Simulation summary

* monoclinic Rb24La7TiSb16O48 (C2/m, no. 12): DFT (r2SCAN) D_calc 4.75 g cm⁻³, energy above the convex hull of competing phases 24 meV/atom, E_coh per atom 4.47 eV per atom
* NiAs-type magnesium telluride (P63/mmc, no. 194): DD-r²SCANH with spin-orbit coupling smallest vertical gap relative to the band gap E_g, both from DD-r2SCANH 1.43 eV